zinc-blende indium monophosphide, substitutional Ta on the In site (TaIn), overall spin moment 0 μB when the defect charge is +2, 1 μB when it is +1 by DD-r2SCAN => total mass-weighted distortion ΔQ (+2/+1) 1.52 amu^½ Å, maximum ionic displacement between the +2 and +1 charge states 0.04 angstrom
free-standing (101) slab of polar orthorhombic (Pca21) Hf0.5Zr0.5O2 with 4 cation layers, polar axis [001], Hf planes alternating with Zr planes, 1×2 cell, 1 × (O²⁻ adsorbed on the + face, O²⁻ removed from the − face) per 74 Å² cell by one-shot HSE06 on r2SCAN+rVV10 orbitals and geometries (remark: not checked against measurements; it may have no barrier to the lower form; only metastable; the k-mesh can miss a band edge) => electron affinity E_vac − EC on the side with positive bound polarization charge 2.39 eV, EA (negative polar face) 2.37 eV